Calculated properties

* rutile SnO2, substitutional Si impurity at the Sn site, 1 of 8 replaced: DFT (r2SCAN) (remark: doubtful: it includes the strain energy of another functional's geometry) substitution energy -1.63 eV
* LiSrSbS3 (space group P21/c), substitutional Co impurity at the Li site, 1 of 4 replaced: AM05 (remark: doubtful: it includes the strain energy of another functional's geometry) substitution energy 3.06 eV